DFT results

GaGeSiO₆ (P2, #3) was studied in MACE-MPA-0 (machine-learned potential) (remark: without LO-TO splitting), where its ω_max(Γ) equals 982 1/cm.